Computed values

Compound & Symmetry & Functional & Result \\
\hline
rhombohedral K4Ag3SnF14 & R-3m & r2SCAN meta-GGA & energy gain ΔE of the lowest spin order identified, collinear or noncollinear, vs. the candidate's own order 0.0 meV per magnetic atom; noncollinear stabilization energy with the crystal structure held fixed 6.7 meV per magnetic atom; E(lowest collinear) − E(noncollinear) 0.0 meV per magnetic atom; noncoplanar stabilization energy relative to the most stable coplanar or collinear spin configuration 0.0 meV per magnetic atom; stabilisation of the most favourable collinear or non-collinear magnetic structure with respect to FM 57 meV per magnetic atom; magnetization allowing for noncollinear spins 0.00 T \\
tetragonal LiMoO2 & I4_1/amd & r²SCAN+U & energy gain ΔE of the lowest spin order identified, collinear or noncollinear, vs. the candidate's own order 0.0 meV per magnetic atom; noncollinear stabilization energy with the crystal structure held fixed 13.3 meV per magnetic atom; E(lowest collinear) − E(noncollinear) 0.0 meV per magnetic atom; noncoplanar stabilization energy relative to the most stable coplanar or collinear spin configuration 0.0 meV per magnetic atom; stabilisation of the most favourable collinear or non-collinear magnetic structure with respect to FM 235 meV per magnetic atom; magnetization allowing for noncollinear spins 0.00 T \\
γ-FeO(OH) & Cmc21 & r²SCAN+U+rVV10 & energy gain ΔE of the lowest spin order identified, collinear or noncollinear, vs. the candidate's own order 0.0 meV per magnetic atom; noncollinear stabilization energy with the crystal structure held fixed 0.0 meV per magnetic atom; E(lowest collinear) − E(noncollinear) 0.0 meV per magnetic atom; noncoplanar stabilization energy relative to the most stable coplanar or collinear spin configuration 0.0 meV per magnetic atom; stabilisation of the most favourable collinear or non-collinear magnetic structure with respect to FM 106 meV per magnetic atom; magnetization allowing for noncollinear spins 0.00 T \\
SrCu2O3 & Cmmm & r²SCAN+U & energy gain ΔE of the lowest spin order identified, collinear or noncollinear, vs. the candidate's own order 0.0 meV per magnetic atom; noncollinear stabilization energy with the crystal structure held fixed 0.0 meV per magnetic atom; E(lowest collinear) − E(noncollinear) 0.0 meV per magnetic atom; noncoplanar stabilization energy relative to the most stable coplanar or collinear spin configuration 0.0 meV per magnetic atom; stabilisation of the most favourable collinear or non-collinear magnetic structure with respect to FM 167 meV per magnetic atom; magnetization allowing for noncollinear spins 0.00 T \\
trigonal FeIn2O4(OH) & P3m1 & r²SCAN+rVV10 & energy gain ΔE of the lowest spin order identified, collinear or noncollinear, vs. the candidate's own order 11.5 meV per magnetic atom; noncollinear stabilization energy with the crystal structure held fixed 19.7 meV per magnetic atom; angle between the nearest non-collinear spins 120 degrees; E(lowest collinear) − E(noncollinear) 11.5 meV per magnetic atom; noncoplanar stabilization energy relative to the most stable coplanar or collinear spin configuration 0.0 meV per magnetic atom; stabilisation of the most favourable collinear or non-collinear magnetic structure with respect to FM 288 meV per magnetic atom \\
trigonal MnFe6In4SnO18 & P312 & r²SCAN+U & energy gain ΔE of the lowest spin order identified, collinear or noncollinear, vs. the candidate's own order 9.5 meV per magnetic atom; noncollinear stabilization energy with the crystal structure held fixed 11.5 meV per magnetic atom; angle between the nearest non-collinear spins 117 degrees; E(lowest collinear) − E(noncollinear) 9.5 meV per magnetic atom; noncoplanar stabilization energy relative to the most stable coplanar or collinear spin configuration 0.0 meV per magnetic atom; stabilisation of the most favourable collinear or non-collinear magnetic structure with respect to FM 190 meV per magnetic atom \\
tetragonal ZrMoO4 & I4_1/amd & r²SCAN+U & energy gain ΔE of the lowest spin order identified, collinear or noncollinear, vs. the candidate's own order 0.0 meV per magnetic atom; noncollinear stabilization energy with the crystal structure held fixed 0.0 meV per magnetic atom; E(lowest collinear) − E(noncollinear) 0.0 meV per magnetic atom; noncoplanar stabilization energy relative to the most stable coplanar or collinear spin configuration 0.0 meV per magnetic atom; stabilisation of the most favourable collinear or non-collinear magnetic structure with respect to FM 0.0 meV per magnetic atom; magnetization allowing for noncollinear spins 0.37 T \\
orthorhombic WO2 & Pmna & r²SCAN+U & energy gain ΔE of the lowest spin order identified, collinear or noncollinear, vs. the candidate's own order 0.0 meV per magnetic atom; noncollinear stabilization energy with the crystal structure held fixed 0.0 meV per magnetic atom; E(lowest collinear) − E(noncollinear) 0.0 meV per magnetic atom; noncoplanar stabilization energy relative to the most stable coplanar or collinear spin configuration 0.0 meV per magnetic atom; stabilisation of the most favourable collinear or non-collinear magnetic structure with respect to FM 18 meV per magnetic atom; magnetization allowing for noncollinear spins 0.00 T \\
orthorhombic TiV2O4 & Imma & r²SCAN+U & energy gain ΔE of the lowest spin order identified, collinear or noncollinear, vs. the candidate's own order 0.0 meV per magnetic atom; noncollinear stabilization energy with the crystal structure held fixed 3.4 meV per magnetic atom; E(lowest collinear) − E(noncollinear) 0.0 meV per magnetic atom; noncoplanar stabilization energy relative to the most stable coplanar or collinear spin configuration 0.0 meV per magnetic atom; stabilisation of the most favourable collinear or non-collinear magnetic structure with respect to FM 179 meV per magnetic atom; magnetization allowing for noncollinear spins 0.00 T \\
Y2Tc2O7 & Fd-3m & r2SCAN meta-GGA & energy gain ΔE of the lowest spin order identified, collinear or noncollinear, vs. the candidate's own order 0.0 meV per magnetic atom; noncollinear stabilization energy with the crystal structure held fixed 0.0 meV per magnetic atom; E(lowest collinear) − E(noncollinear) 0.0 meV per magnetic atom; noncoplanar stabilization energy relative to the most stable coplanar or collinear spin configuration 0.0 meV per magnetic atom; stabilisation of the most favourable collinear or non-collinear magnetic structure with respect to FM 49 meV per magnetic atom; magnetization allowing for noncollinear spins 0.00 T \\
trigonal CsTl2Fe3O6 & P321 & r²SCAN+rVV10 & energy gain ΔE of the lowest spin order identified, collinear or noncollinear, vs. the candidate's own order 0.0 meV per magnetic atom; noncollinear stabilization energy with the crystal structure held fixed 0.0 meV per magnetic atom; E(lowest collinear) − E(noncollinear) 0.0 meV per magnetic atom; noncoplanar stabilization energy relative to the most stable coplanar or collinear spin configuration 0.0 meV per magnetic atom; stabilisation of the most favourable collinear or non-collinear magnetic structure with respect to FM 463 meV per magnetic atom; magnetization allowing for noncollinear spins 0.00 T \\
rhombohedral Cu2OsSbO6 & R-3 & r²SCAN+U & energy gain ΔE of the lowest spin order identified, collinear or noncollinear, vs. the candidate's own order 0.8 meV per magnetic atom; noncollinear stabilization energy with the crystal structure held fixed 1.1 meV per magnetic atom; angle between the nearest non-collinear spins 120 degrees; E(lowest collinear) − E(noncollinear) 0.8 meV per magnetic atom; noncoplanar stabilization energy relative to the most stable coplanar or collinear spin configuration 0.0 meV per magnetic atom; stabilisation of the most favourable collinear or non-collinear magnetic structure with respect to FM 27 meV per magnetic atom \\
hexagonal Ca3FeO5 & P6_3/mmc & r2SCAN meta-GGA & energy gain ΔE of the lowest spin order identified, collinear or noncollinear, vs. the candidate's own order 6.6 meV per magnetic atom; noncollinear stabilization energy with the crystal structure held fixed 8.6 meV per magnetic atom; angle between the nearest non-collinear spins 120 degrees; E(lowest collinear) − E(noncollinear) 6.6 meV per magnetic atom; noncoplanar stabilization energy relative to the most stable coplanar or collinear spin configuration 0.0 meV per magnetic atom; magnetization allowing for noncollinear spins 0.00 T \\
Cu3MnO4 & Cc & r²SCAN+U & energy gain ΔE of the lowest spin order identified, collinear or noncollinear, vs. the candidate's own order 0.0 meV per magnetic atom; noncollinear stabilization energy with the crystal structure held fixed 0.0 meV per magnetic atom; E(lowest collinear) − E(noncollinear) 0.0 meV per magnetic atom; noncoplanar stabilization energy relative to the most stable coplanar or collinear spin configuration 0.0 meV per magnetic atom; stabilisation of the most favourable collinear or non-collinear magnetic structure with respect to FM 44 meV per magnetic atom; magnetization allowing for noncollinear spins 0.00 T \\
monoclinic Mo2ReO8 & C2/m & r²SCAN+U & energy gain ΔE of the lowest spin order identified, collinear or noncollinear, vs. the candidate's own order 0.0 meV per magnetic atom; noncollinear stabilization energy with the crystal structure held fixed 0.0 meV per magnetic atom; E(lowest collinear) − E(noncollinear) 0.0 meV per magnetic atom; noncoplanar stabilization energy relative to the most stable coplanar or collinear spin configuration 0.0 meV per magnetic atom; magnetization allowing for noncollinear spins 0.00 T; m_net per magnetic atom (spins free to rotate) 0.00 μ_B \\
CuFeSc2O5 & P63/mmc & r²SCAN+U & energy gain ΔE of the lowest spin order identified, collinear or noncollinear, vs. the candidate's own order 16.3 meV per magnetic atom; noncollinear stabilization energy with the crystal structure held fixed 21.4 meV per magnetic atom; angle between the nearest non-collinear spins 120 degrees; E(lowest collinear) − E(noncollinear) 16.3 meV per magnetic atom; noncoplanar stabilization energy relative to the most stable coplanar or collinear spin configuration 0.0 meV per magnetic atom; stabilisation of the most favourable collinear or non-collinear magnetic structure with respect to FM 253 meV per magnetic atom \\
hexagonal MnFeGa2Rh4O12 & P-6m2 & r²SCAN+U & energy gain ΔE of the lowest spin order identified, collinear or noncollinear, vs. the candidate's own order 17.1 meV per magnetic atom; noncollinear stabilization energy with the crystal structure held fixed 20.7 meV per magnetic atom; angle between the nearest non-collinear spins 120 degrees; E(lowest collinear) − E(noncollinear) 17.1 meV per magnetic atom; noncoplanar stabilization energy relative to the most stable coplanar or collinear spin configuration 0.0 meV per magnetic atom; stabilisation of the most favourable collinear or non-collinear magnetic structure with respect to FM 185 meV per magnetic atom \\
triclinic MnF6 & P-1 & r²SCAN+U+rVV10 & energy gain ΔE of the lowest spin order identified, collinear or noncollinear, vs. the candidate's own order 0.0 meV per magnetic atom; noncollinear stabilization energy with the crystal structure held fixed 0.0 meV per magnetic atom; E(lowest collinear) − E(noncollinear) 0.0 meV per magnetic atom; noncoplanar stabilization energy relative to the most stable coplanar or collinear spin configuration 0.0 meV per magnetic atom; stabilisation of the most favourable collinear or non-collinear magnetic structure with respect to FM 0.0 meV per magnetic atom; magnetization allowing for noncollinear spins 0.14 T \\
BaFeN2 & Cmce & r2SCAN meta-GGA & energy gain ΔE of the lowest spin order identified, collinear or noncollinear, vs. the candidate's own order 0.0 meV per magnetic atom; noncollinear stabilization energy with the crystal structure held fixed 0.0 meV per magnetic atom; E(lowest collinear) − E(noncollinear) 0.0 meV per magnetic atom; noncoplanar stabilization energy relative to the most stable coplanar or collinear spin configuration 0.0 meV per magnetic atom; stabilisation of the most favourable collinear or non-collinear magnetic structure with respect to FM 163 meV per magnetic atom; magnetization allowing for noncollinear spins 0.00 T \\
rhombohedral Cu2FeSc3O7 & R3m & r²SCAN+U & energy gain ΔE of the lowest spin order identified, collinear or noncollinear, vs. the candidate's own order 18.5 meV per magnetic atom; noncollinear stabilization energy with the crystal structure held fixed 21.8 meV per magnetic atom; angle between the nearest non-collinear spins 120 degrees; E(lowest collinear) − E(noncollinear) 16.8 meV per magnetic atom; noncoplanar stabilization energy relative to the most stable coplanar or collinear spin configuration 0.0 meV per magnetic atom; stabilisation of the most favourable collinear or non-collinear magnetic structure with respect to FM 260 meV per magnetic atom \\
monoclinic Mn2WO6 & Cm & r²SCAN+U & energy gain ΔE of the lowest spin order identified, collinear or noncollinear, vs. the candidate's own order 0.0 meV per magnetic atom; noncollinear stabilization energy with the crystal structure held fixed 0.0 meV per magnetic atom; E(lowest collinear) − E(noncollinear) 0.0 meV per magnetic atom; noncoplanar stabilization energy relative to the most stable coplanar or collinear spin configuration 0.0 meV per magnetic atom; stabilisation of the most favourable collinear or non-collinear magnetic structure with respect to FM 0.0 meV per magnetic atom; magnetization allowing for noncollinear spins 0.76 T \\
BaLaFe3O7 & Cmm2 & r²SCAN+U & energy gain ΔE of the lowest spin order identified, collinear or noncollinear, vs. the candidate's own order 10.4 meV per magnetic atom; noncollinear stabilization energy with the crystal structure held fixed 10.6 meV per magnetic atom; angle between the nearest non-collinear spins 126 degrees; E(lowest collinear) − E(noncollinear) 9.6 meV per magnetic atom; noncoplanar stabilization energy relative to the most stable coplanar or collinear spin configuration 0.0 meV per magnetic atom; stabilisation of the most favourable collinear or non-collinear magnetic structure with respect to FM 186 meV per magnetic atom \\
orthorhombic NaCu2MnTc4O12 & Immm & r²SCAN+U+rVV10 & energy gain ΔE of the lowest spin order identified, collinear or noncollinear, vs. the candidate's own order 3.4 meV per magnetic atom; noncollinear stabilization energy with the crystal structure held fixed 6.4 meV per magnetic atom; angle between the nearest non-collinear spins 103 degrees; E(lowest collinear) − E(noncollinear) 3.4 meV per magnetic atom; noncoplanar stabilization energy relative to the most stable coplanar or collinear spin configuration 0.0 meV per magnetic atom; stabilisation of the most favourable collinear or non-collinear magnetic structure with respect to FM 211 meV per magnetic atom \\